Computed values

Within TASK on r2SCAN geometries, Si3Ge (space group P-4m2) with substitutional P occupying 1.04% of the Si sublattice (3.8×10²⁰ atoms/cm³) (ordered-alloy host, neutral dopant superlattice, 4 Si nearest neighbors, lattice fixed at the undoped r2SCAN value, -42m site, without SOC) (remark: not checked against measurements; another form is close in energy, and other methods may prefer it) is found to have a free-electron-to-donor ratio n/N_D of 1.